Computed values

| formula | space group | case | functional | result |
|---|---|---|---|---|
| SnCu₂SbBi₂ | No. 8 | - | PET-MAD-S 1.6 (machine-learned potential) | lowest optical phonon frequency at Γ (imaginary shown as negative) 38.02 cm-1 |
| CaIn₂Pb | No. 123 | - | PET-MAD-S 1.6 (machine-learned potential) | elastic stiffness constant C44 19.34 GPa; νH 0.310; longitudinal wave speed cL in a polycrystal 2.933 km s⁻¹; vt (polycrystal) 1.539 km s⁻¹; Debye temperature from elastic wave velocities 170.6 K |
| Sc2Pd3Au4 | C2/m | - | DFT (PBEsol) | density of states within about 0.2 eV of the Fermi energy 0.496 states/eV per atom |
| PtAu5 | P-62m | -1% uniaxial strain along [1-100] | DFT (PBEsol) | density of states within about 0.2 eV of the Fermi energy 0.331 states/eV per atom; uniaxial tensile stress (negative in compression) -1.702 GPa |